compound; symmetry; case; method; remark; result
FeCo2; C2/m; -; PBEsol; -; cell volume per atom 10.8 Å3/atom
Pd3Sr2Ge; No. 166; neutral Ge_Pd center, 24-atom supercell; PBEsol; -; density of electronic states g(E) within roughly 0.4 eV on either side of the Fermi level 0.442 states/eV per atom
CsBi2F7; Cmmm; -; SevenNet-0 (machine-learned potential); -; lowest ω_opt(Γ) (< 0 if imaginary) 41.03 1/cm
MgTe; R3m; Bi substituting for Te (site 1 of 3), 1 in 21; r2SCAN; -; substitution energy E_sub 2.88 eV
Dy2Ba3O5Cl2; No. 69; -; PBEsol; -; "density of electronic states g(E) within roughly 0.4 eV on either side of the Fermi level 0.791 states/eV per atom; spin polarisation near the Fermi level -100 %; largest local spin magnetic moment μ_spin 4.790 Bohr magnetons"
Sc4CNO2; No. 139; neutral V_O center, 40-atom supercell; r2SCAN-L; -; density of electronic states g(E) within roughly 0.4 eV on either side of the Fermi level 0.220 states/eV per atom
AlZnY; No. 189; -; MACE-MPA-0 (machine-learned potential); -; cell volume per atom 20.4 Å3/atom
ZnRh2Ge(110) surface; No. 225; slab thickness = 8.4 Å; PBEsol; -; vacuum work function 4.97 eV
Hf2TaTe6; C2/m; -; SCAN+rVV10; -; calculated band gap 0.00 eV
AlB2N3; P63/mcm; sheet, 3 layers; rVV10; -; valence band maximum below the vacuum level 5.41 eV
Pb3Se2Te; No. 10; neutral V_Te center, 24-atom supercell; PBEsol; -; "calculated occupied-unoccupied gap 0.000 eV; calculated max. energy gap near EF 0.286 eV"
CoSe; No. 164; -; r2SCAN+rVV10; -; density of electronic states g(E) within roughly 0.4 eV on either side of the Fermi level 0.931 states/eV per atom
Nb2PdS4Se2; No. 12; -; r2SCAN; -; density of electronic states g(E) within roughly 0.4 eV on either side of the Fermi level 0.156 states/eV per atom
CoAuF6; No. 2; 2D slab, layer number N = 1; PBEsol+SOC; -; "largest local spin magnetic moment μ_spin 2.948 Bohr magnetons; magnitude of the largest atomic orbital magnetic moment 0.097 Bohr magnetons"
LaRhGa; P4/nmm; Zn substituting for Ga, 1 in 8; HSE06; -; substitution energy E_sub 0.86 eV
Zn2CaSr3(110) surface; No. 99; slab thickness = 5.4 Å; r2SCAN+SOC; -; density of electronic states g(E) within roughly 0.2 eV on either side of the Fermi level 1.073 states/eV per atom
CuPS; No. 62; -; MS1; -; density of electronic states g(E) within roughly 0.4 eV on either side of the Fermi level 0.054 states/eV per atom
Ga5Ta4Hf6Ge; No. 5; intermediate pair configuration; PET-OMat-S (machine-learned potential); -; pairwise interaction energy ΔE_int (positive = repulsive) 0.016 eV
FeAl6; Cmcm; Cd substituting for Al (site 1 of 3), 1 in 24; PBEsol; -; density of electronic states g(E) within roughly 0.4 eV on either side of the Fermi level 0.334 states/eV per atom
IrIn5; I4/mcm; (100) surface, 10.6 Å film; BEEF-vdW; doubtful: it includes the strain energy of another functional's geometry; γ_surf 0.50 J/m2
V3TiC2P2(11-20) surface; No. 156; slab thickness = 6.1 Å; PBEsol; -; calculated band gap 0.00 eV
Au2Ti; No. 139; Mo_Au center, substituted fraction x = 1/18; PBEsol; -; "density of electronic states g(E) within roughly 0.4 eV on either side of the Fermi level 0.614 states/eV per atom; total magnetic moment per cell 0.000 Bohr magnetons; largest local spin magnetic moment μ_spin 0.000 Bohr magnetons"
Pd3Ag2; No. 69; -; PBEsol; -; density of electronic states g(E) within roughly 0.4 eV on either side of the Fermi level 0.940 states/eV per atom
InIr(010) surface; No. 12; slab thickness = 4.4 Å; r2SCAN; -; "mean nearest-neighbor separation 2.681 Å; slab thickness between the outermost nuclei 3.307 Å; minimum nearest-neighbour distance 2.579 Å"
Ge4Si; No. 8; Sn_Si center (site 2 of 2), substituted fraction x = 1/6; r2SCAN; -; "length of lattice vector a 13.27 Å; cell length b 4.003 Å; unit-cell edge length c 9.801 Å; avg. dopant–NN distance (4 neighbors) 2.593 Å; relative variation of the volume per atom 2.045 %"
Al6P2As3Sb; No. 25; neutral V_Al center (site 6 of 6), 24-atom supercell, referenced to the pure elements; r2SCAN+D3(BJ)-ATM; -; ΔEf 3.23 eV
In2Cu7FeMg2; No. 4; intermediate pair configuration; r2SCAN+rVV10; -; "density of electronic states g(E) within roughly 0.4 eV on either side of the Fermi level 0.418 states/eV per atom; spin polarisation near the Fermi level -8.68 %; total magnetic moment per cell 5.92 Bohr magnetons; largest local spin magnetic moment μ_spin 3.027 Bohr magnetons"
AlPt2Mn; No. 123; -; PBEsol+SOC; not the ground state; "density of electronic states g(E) within roughly 0.2 eV on either side of the Fermi level 0.365 states/eV per atom; largest local spin magnetic moment μ_spin 3.762 Bohr magnetons; magnitude of the largest atomic orbital magnetic moment 0.020 Bohr magnetons"
AgHS; No. 39; Se_S center, substituted fraction x = 1/8; HSE06+D3(BJ); -; "calculated max. energy gap near EF 2.789 eV; calculated occupied-unoccupied gap 2.789 eV"
Na2AcBiSe4; P2/m; -; optB86b-vdW; -; "calculated max. energy gap near EF 1.449 eV; calculated occupied-unoccupied gap 1.449 eV"
NaLiTiTeO6; R3; -; LDA; doubtful: it includes the strain energy of another functional's geometry; energy of mixing ΔE_mix (reference states: Na2TiTeO6 and Li2TiTeO6, both in space group R3) 10.22 meV atom⁻¹
InFrO2(110) surface; No. 122; slab thickness = 15.7 Å; PBEsol; -; valence band maximum below the vacuum level 4.53 eV